Calculated properties

Sc5As4S (space group I4/m) by r2SCAN meta-GGA -> states at the Fermi level 0.21 per eV per atom
LaCu4Ag (space group F-43m) by r2SCAN meta-GGA -> states at the Fermi level 0.42 per eV per atom
Sc5O6 (space group C2/m) by r2SCAN meta-GGA -> states at the Fermi level 0.36 per eV per atom
Ta2VB6 (space group P6/mmm) by r2SCAN meta-GGA -> states at the Fermi level 0.29 per eV per atom
Sr2Pd6AsTe (space group Pmmn) by r2SCAN meta-GGA -> states at the Fermi level 0.34 per eV per atom
Sr2MgIn4Ga3 (space group P-4m2) by r2SCAN meta-GGA -> states at the Fermi level 0.23 per eV per atom
La2CuAu3Al4 (space group P-4m2) by r2SCAN meta-GGA -> states at the Fermi level 0.56 per eV per atom
CaIrSn2 (space group Cmcm) by r2SCAN meta-GGA -> states at the Fermi level 0.34 per eV per atom
Au5Zn4 (space group Immm) by r2SCAN meta-GGA -> states at the Fermi level 0.25 per eV per atom
Y3Cu2Al4 (space group C2/m) by r2SCAN meta-GGA -> states at the Fermi level 0.43 per eV per atom
Ti4ZnAl11 (space group P4mm) by r2SCAN meta-GGA -> states at the Fermi level 0.30 per eV per atom
La4PtSn (space group P2_1/m) by r2SCAN meta-GGA -> states at the Fermi level 0.91 per eV per atom
Ba2InN (space group Cmcm) by r2SCAN+rVV10 -> states at the Fermi level 0.42 per eV per atom
La2ZrCo9 (space group R-3m) by r2SCAN meta-GGA -> states at the Fermi level 0.95 per eV per atom
BaRuZnGa2 (space group P4/mmm) by r2SCAN meta-GGA -> states at the Fermi level 0.26 per eV per atom
Sc4Ni2Pt (space group R-3m) by r2SCAN meta-GGA -> states at the Fermi level 0.63 per eV per atom